Calculated properties

Task: estimate the r²SCAN result for AgGdO₂ [P6₃/mmc].
Answer: occupation n_4d per Ag atom 9.7, VBM-referenced center of mass of the occupied Ag 4d partial DOS -2.48 eV, occupation n_5d per Gd atom 1.2, VBM-referenced center of mass of the occupied Gd 5d partial DOS -2.70 eV, occupation n_4f per Gd atom 7.1 and VBM-referenced center of mass of the occupied Gd 4f partial DOS -2.43 eV

Q: What does r²SCAN give for V2Pd9Sn [P4/mmm]?
A: The occupation n_5p per Sn atom is 2.4 and the normalized first moment of the occupied Sn 5p projected density of states about E_F is -4.43 eV.

Task: estimate the r²SCAN result for Sn₂Ti₆S [P6̄2m].
Answer: occupation n_3d per Ti atom 3.0, normalized first moment of the occupied Ti 3d projected density of states about E_F -1.42 eV, occupation n_5s per Sn atom 1.4, normalized first moment of the occupied Sn 5s projected density of states about E_F -8.14 eV, occupation n_5p per Sn atom 3.2 and normalized first moment of the occupied Sn 5p projected density of states about E_F -3.00 eV

Task: estimate the r²SCAN result for NpRu2 [Fd-3m].
Answer: occupation n_6d per Np atom 2.5, normalized first moment of the occupied Np 6d projected density of states about E_F -2.65 eV, occupation n_5f per Np atom 4.0, normalized first moment of the occupied Np 5f projected density of states about E_F -0.95 eV, occupation n_4d per Ru atom 7.1 and normalized first moment of the occupied Ru 4d projected density of states about E_F -2.55 eV